First-principles data

LuVS6 [Pm], nanosheet, 1-layer-thick film by PBE+D3(BJ) => cleavage energy 0.47 J/m2
rhombohedral graphite (C), nanosheet, 1-layer-thick film by PET-OMAD-S (machine-learned potential) (remark: doubtful: it includes the strain energy of another functional's geometry) => cleavage energy -0.03 J/m2
FeOCl-type ZrNI, nanosheet, 1-layer-thick film by DFT-LDA => cleavage energy 0.22 J/m2
InGa5Te6 [Cm], nanosheet, 2-layer by r2SCAN+D3(BJ) => cleavage energy 0.26 J/m2
Ta2WS6 [Cm], nanosheet, 2-layer by PBE+D3(BJ) => cleavage energy 0.58 J/m2
PtS2 [P-3m1], nanosheet, 2-layer by optB88-vdW => cleavage energy 0.47 J/m2
Janus SnSSe, nanosheet, 2-layer by DFT-LDA => cleavage energy 0.20 J/m2
WSSe [P-3m1], sheet, 1 layer by LDA (VWN) (remark: doubtful: it includes the strain energy of another functional's geometry) => cleavage energy 0.22 J/m2
MoSTe [Cm], nanosheet, 1-layer-thick film by PBE+D3(BJ) => cleavage energy 0.51 J/m2
Cu2SO4 [Fddd], nanosheet, 3-layer by r2SCAN+D3(BJ) => cleavage energy 0.61 J/m2
1T-TiSe2, nanosheet, 1-layer-thick film by optB88-vdW => cleavage energy 0.42 J/m2
CuGaI4 [C2/m], nanosheet, 1-layer-thick film by PBE+D3(BJ) => cleavage energy 0.26 J/m2
LiOH [P4/nmm], nanosheet, 3-layer by SevenNet-l3i5+D3(BJ) (machine-learned potential) => cleavage energy 0.46 J/m2
In2SeS [P-3m1], nanosheet, 2-layer by PBE+D3(BJ) => cleavage energy 0.29 J/m2
Mo2S3Te [Cm], nanosheet, 1-layer-thick film by r2SCAN+D3(BJ) => cleavage energy 0.43 J/m2
Bi2Te3 [R-3m], sheet, 1 layer by PBE+D3(BJ) => cleavage energy 0.46 J/m2
ZrSnS4 [P2/m], sheet, 2 layers by rev-vdW-DF2 => cleavage energy 0.37 J/m2
GeBi2Se4 [R3m], nanosheet, 1-layer-thick film by r2SCAN+rVV10 => cleavage energy 0.34 J/m2
CdZnCl2Br2 [Cm], sheet, 1 layer by PET-OMAD-S+D3(BJ) (machine-learned potential) => cleavage energy 0.30 J/m2
WSeTe [P6_3mc], nanosheet, 3-layer by rVV10 => cleavage energy 0.54 J/m2
As2Se3 [R-3m], nanosheet, 2-layer by PET-OMAD-S+D3(BJ) (machine-learned potential) => cleavage energy 0.71 J/m2
SiS2 [P2_1/c], nanosheet, 2-layer by PBE+D3(BJ) => cleavage energy 0.26 J/m2
WMoSe4 [Pmma], nanosheet, 2-layer by optB88-vdW => cleavage energy 0.43 J/m2
Sn4TeS3Se4 [P3m1], nanosheet, 2-layer by CHGNet 0.3.0+D3(BJ) (machine-learned potential) => cleavage energy 0.42 J/m2